Task: estimate the LDA result for a neutral N-on-P antisite in In4N2PAs in P3m1 (32-atom cell).
Answer: density of states within about 0.4 eV of the Fermi level 0.120 states/eV per atom

Task: estimate the r2SCAN result for VYGe(100) in P4/nmm (t$_{film}$ = 9.6 Å) (remark: doubtful).
Answer: net moment 0.06 μB/atom

Q: What does optB88-vdW give for $\mathrm{Ta_{Ge}}^{×}$ in AlTa$_4$Ge in I422 (supercell of 24 atoms)?
A: The density of states within about 0.4 eV of the Fermi level is 0.716 states/eV per atom.

Q: What does PET-MAD-S 1.6 (machine-learned potential) give for Ru$_4$Ba$_4$As$_3$PF$_4$ in I4mm?
A: The transverse speed of sound in a polycrystal is 2.402 km/s and the elastic Debye temperature is 291.3 K.